Computed values

* Nd2Co2Al in Immm, at a pressure of 5 GPa: SOGGA (remark: doubtful) spin polarisation near the Fermi level 76.63 %, maximum local spin moment 2.978 μ_B
* FeCo3Al2 in P4/mmm, -0.5% uniaxial strain along [001]: MGGAC (remark: doubtful) spin polarisation near the Fermi level 30.42 %
* Rh4Co4Hg4Al3Ga in P-43m, at 6 GPa: DFT (PBEsol) spin polarisation near the Fermi level -14.03 %, maximum local spin moment 0.183 μ_B
* CoPt3Al2 in P4mm: optB88-vdW (remark: doubtful) spin polarisation near the Fermi level -33.80 %, maximum local spin moment 0.593 μ_B
* Mg5Pd4Fe in P4/mmm: DFT (PBEsol) spin polarisation near the Fermi level -28.86 %, maximum local spin moment 2.372 μ_B
* TiNb3S4Se4 in P3m1, at a pressure of 4.5 GPa: r²SCAN+D3(BJ) spin polarisation near the Fermi level -31.10 %, maximum local spin moment 0.510 μ_B
* FeCo3Pt3 in R3m, on the lattice of FeCo3Ni3: DFT (PBEsol) spin polarisation near the Fermi level 0.54 %, maximum local spin moment 1.543 μ_B
* FeCo4Ni8 in C2/m, at 8 GPa: r2SCAN meta-GGA spin polarisation near the Fermi level -67.38 %, maximum local spin moment 2.975 μ_B
* Mn2Ag in I4/mmm: r2SCAN meta-GGA (remark: not the ground state) spin polarisation near the Fermi level -61.23 %, maximum local spin moment 3.748 μ_B
* NbCoNiAl in P-43m: MS-B86bl spin polarisation near the Fermi level -24.85 %, maximum local spin moment 1.324 μ_B
* NbCo6Ti5 in Cmmm: mBEEF spin polarisation near the Fermi level 57.66 %, maximum local spin moment 1.461 μ_B
* CoNi3Cu3 in I4mm: DFT (PBEsol) spin polarisation near the Fermi level -67.21 %, maximum local spin moment 1.611 μ_B
* FePdS2 in P-6m2, at a pressure of 16 GPa: BEEF-vdW (remark: doubtful) spin polarisation near the Fermi level -13.22 %, maximum local spin moment 1.443 μ_B
* ScCoF6 in R-3, constrained to the TlCoF6 lattice: DFT (PBEsol) spin polarisation near the Fermi level -100 %, maximum local spin moment 3.124 μ_B
* CeAu2Ga2 in I4/mmm: OFR2 spin polarisation near the Fermi level 39.14 %
* Mn8Zn in I4/mmm: DFT (PBEsol) spin polarisation near the Fermi level 40.81 %
* CaRhF6 in R-3m: AM05 (remark: doubtful: the smearing may have much effect on the result) spin polarisation near the Fermi level -85.69 %, maximum local spin moment 0.569 μ_B
* MnCu4Hg5 in P4/mmm: DFT-LDA (remark: doubtful) spin polarisation near the Fermi level -21.75 %
* VCrMnGe in F-43m: WC (remark: doubtful: differences from other cells or methods may come from unequal k-meshes, smearings or other settings) spin polarisation near the Fermi level -62.67 %, maximum local spin moment 1.228 μ_B, magnetocrystalline anisotropy energy E_MCA (positive favors an easy axis) 0.000 meV atom⁻¹, E_MCA/V (easy axis positive) 0.000 MJ/m³
* La2FeAlSe6 in Fm-3m: r2SCAN meta-GGA (remark: doubtful) spin polarisation near the Fermi level -36.80 %
* VPt2S4Te2 in C2/m: MVS (remark: doubtful) spin polarisation near the Fermi level 80.11 %
* Ti3HfMn4 in Fmmm: DFT (PBEsol) spin polarisation near the Fermi level -43.93 %, maximum local spin moment 0.943 μ_B
* Zr2TaMn3 in P4/mmm, +1.6% axial strain along [001] at fixed cross-section: optPBE-vdW (remark: doubtful) spin polarisation near the Fermi level -40.50 %, total energy per atom referenced to zero strain 0.729 meV atom⁻¹, longitudinal stress in uniaxial tension (+) or compression (−) 4.640 GPa
* MnCo2Pb in Fm-3m, -0.75% [001] uniaxial strain: DFT (PBEsol) (remark: doubtful) spin polarisation near the Fermi level 48.39 %